Q: What does GGA-PBE give for WMoO<sub>5</sub> [I4mm] (at 15 GPa)?
A: The volume is 15.7 Å³ per atom.